Simulation summary

The reaction RuCpEt(CO)2 → C9H9O2Ru* + H* (by C-H scission; RuCpEt(CO)2 = dicarbonyl(cyclopentadienyl)(ethyl)ruthenium) at a full inhibitor layer of bis(dimethylamino)dimethylsilane (bound by SiMe2(NMe2)2 → SiC6H17N2* + ½ H2; 1.9 per nm²) on bare (0001) face of ruthenium (cell footprint 1.57 nm²) was studied in optB88-vdW//r2SCAN+rVV10 (remark: not checked against measurements; the inhibitors move aside, over an unknown barrier), where its reaction energy from the separated reactants to the adsorbed products equals -0.13 eV.
Within rev-vdW-DF2//r2SCAN+rVV10, the reaction aniline → C6H6N* + H* (by C-H scission, on the surface's metal atoms) on Mo(110) with a (2×1) array of threefold-coordinated O adatoms at a coverage of 0.5 ML (cell footprint 1.12 nm²) (remark: not checked against measurements) is found to have an annealed-surface reaction energy, separated reactants to adsorbed products of -0.96 eV.